First-principles data

formula; space group; system; method; remark; result
a free-standing (001) film of 6 cation layers cut from anatase (I41/amd) TiO2; -; 2×2 cell, with 6 H2O taken up on each face per 57 Å² cell; r²SCAN+rVV10; "not checked against measurements; some molecules are loosely bound and turn easily; sensitive to the arrangement of H"; "average bond length of OH bonded to 2 cations on the surface with the lower vacuum level 2.05 Å; mean QTAIM charge of OH bonded to 2 cations at the surface with the lower vacuum energy level -0.64 e; mean Bader charge of H2O bound to no cations (at the face with the lower vacuum level) -0.01 e; mean bond distance of H₂O attached to 1 cation on the side with the lower vacuum level 2.13 Å; average net Bader charge of H₂O with 1 cation neighbor at the lower-vacuum-level surface 0.02 e"
near-interfacial (V_O + H) defect in the a-Al₂O₃/bixbyite In₂O₃(001) heterostructure; -; a-Al₂O₃ side of interface 1, d = 0.1 Å; HSE06; "one site in one model; a metastable level; the passivant doesn't stay bonded at the defect; this method missed its lab check"; "+3/+2 ionization level above the VBM of bixbyite In₂O₃ 2.54 eV; +2/+1 ionization level above the VBM of bixbyite In₂O₃ 2.32 eV"
3C-silicon carbide; -; missing silicon atom neighboring a missing carbon atom, 3C polytype, charge +1, spin 3/2, about C3v symmetry, nucleus: C with 4 Si at 1.88 to 1.89 Å, 2.92 Å from the atom with the most spin, mean of 3 alike; HSE06; "a state with opposed spins is lower; not HSE06's ground state"; "A_iso(¹³C) 5.96 MHz; dipolar part of the ¹³C hyperfine interaction, (A∥ − A_iso)/2 1.54 MHz; N↑ − N↓ in the atom's Voronoi cell 0.041 electrons; s-projected spin magnetization within the atom's PAW sphere 0.003 electrons; site-projected net spin of p character (PAW sphere) 0.023 electrons"
C; Fd-3m; Al on C's site, net spin 2 μB at charge +1 and 1 μB at charge 0; DD-r²SCAN; such values missed their lab check; "vertical emission energy for radiative electron capture at charge state +1 5.18 eV; vertical photoionization energy for electron emission from charge state 0 5.58 eV; Franck-Condon photoionization energy for hole release from charge +1 0.40 eV"
alpha-Al2O3; R-3c; Mg on Al's site next to a vacancy of Al, charge -1, spin 1/2, about C1 symmetry, nucleus: Al with 6 O at 1.82 to 2.03 Å, 1.86 Å from the atom with the most spin; PBEsol on HSE06 geometries; the ground state is unsure; "e²qQ/h of ²⁷Al -1.40 MHz; N↑ − N↓ in the atom's Voronoi cell -0.003 electrons"
amorphous Si3N4 with 4.3 NH2 and 4.3 NH per nm²; -; bis(dimethylamino)dimethylsilane adsorbed, 1.16 nm² cell, gas at 10 Pa; transition-state theory on rev-vdW-DF2//r²SCAN+rVV10; "not checked against measurements; one patch of a glass that a learned potential made; the slab has a lower form"; base-10 logarithm of the equilibrium fractional coverage of the intact adsorbate at 250 °C, without reactions -8.7
gaseous VOCl3; -; -; PBE0-D3(BJ); -; "permanent dipole moment 0.58 D; energy of the highest occupied molecular orbital -9.70 eV; theoretical E_LUMO − E_HOMO 5.36 eV; E_ZPE 21.3 kJ mol⁻¹; S⦵(298 K) 342 J/(mol K); wavenumber of the strongest IR-active mode in the harmonic approximation 523 cm-1"
Al(C₂H₅)Cl* → Al(C₂H₅)* + Cl* on the Al-terminated θ-CuAl₂(001) surface; -; -; RPBE//rev-vdW-DF2; this method puts whole depositions too far uphill; ΔE of reaction with adsorbates at infinite separation 0.18 eV
surface reaction Si₃H₈_ads → SiH₃SiHSiH₃_ads + H_ads on C54-type TiSi₂(131) terminated by both Si and Ti atoms (axis convention a < b < c); -; -; harmonic transition-state theory on r²SCAN+rVV10//rev-vdW-DF2; "the same calculation in rev-vdW-DF2 missed its lab check on barriers; it probably has a faster way to split"; "log10(kf/s⁻¹) at 200 °C 11.9; log10(kf/s⁻¹) at 300 °C 12.1; log10(kf/s⁻¹) at 400 °C 12.3; log10(k_rev/s⁻¹) at 300 °C, per site at unit coverages 6.7; log10 of the reactive sticking probability at 300 °C 0.0"
zinc-blende indium phosphide; -; hydrogen at an interstitial site neighboring a missing indium atom, charge -2, C3v symmetry, local vibrational mode: the 2nd highest of 3, a bend or wag of H across its bond to P, 2-fold degenerate; HSE06 at r²SCAN's lattice; -; harmonic wavenumber for a supercell of 64 lattice sites with single-k-point sampling 625 cm-1
amorphous Si₂N₂O (1.7 NH₂/nm², 3.4 OH/nm², 3.4 NH/nm²); -; reaction AsH3 → AsH2* + H* (with the H going to the surface's N or O, opening one of the surface's Si-N bonds), A = 1.18 nm² per cell; rev-vdW-DF2//r²SCAN+rVV10; "not checked against measurements; its edge-sharing tetrahedra may be unusually reactive; one patch of a glass that a learned potential made; the slab has a lower form"; ΔE, separated reactants → adsorbed products, annealed surface -0.12 eV
gas-phase dissociation GeMe3Cl⁻ (in loosely held pieces) → GeMe2Cl + CH3⁻; -; -; ωB97M-V//ωB97X-D3(BJ); "not checked against measurements; the ion is at best metastable; a dipole-bound anion wouldn't show in this basis"; energy of dissociation at 0 K 2.93 eV
SiO2 on Si(110); -; "Si atom (bonded to 3 Si at 2.35 to 2.41 Å; 3.5 Å from the defect's centre; 8.4 Å into the Si from the interface) at a Si vacancy (charge -2; 6.7 Å into the Si from the interface) in a stack"; PBEsol ΔSCF on HSE06 geometries; "atoms' shifts narrowly missed their lab check; one small model of the interface; the frozen core made Si's shifts 12% too large in test molecules"; "Si 2p core-level shift relative to the same atom in the defect-free structure -0.83 eV; Si 2p binding-energy shift excluding final-state screening, vs. the same atom with no defect -0.66 eV; final-state component of the Si 2p CLS vs. the same atom in the defect-free cell -0.17 eV"
In4AsP3; P-43m; interstitial C, an ordered alloy; HSE06; "a charge may not be stable; a lower state may be missing; this method missed its lab check"; "(+2/+1) defect level above the top of the valence band 0.26 eV; (+2/+1) defect level below the bottom of the conduction band 0.88 eV"
clean m-HfO₂(1̄11); -; Si atom (bonded to N and 3 C) of intact adsorbed SiMe3(NMe2), surface concentration Γ = 0.76 nm⁻²; HSE06 ΔSCF on r²SCAN+rVV10 geometries; not checked against measurements; Si 2p3/2 XPS chemical shift vs. Si bonded to N and 3 C in gas-phase DMATMS 0.39 eV
Si; Fd-3m; Se on Si's site at the coherent twin boundary on (111), charge 0; r²SCAN (VASP); -; "Bader charge on Se at the site closest to the fault plane -0.8 e; d_min(Se–Si) at the site closest to the fault plane 2.537 Å; off-center displacement of Se at the site closest to the fault plane 0.00 Å; Q_Bader(Se), far from the fault -0.8 e; smallest selenium–silicon separation well away from the fault 2.538 Å; off-site shift Δr(Se) at a site remote from the fault 0.00 Å"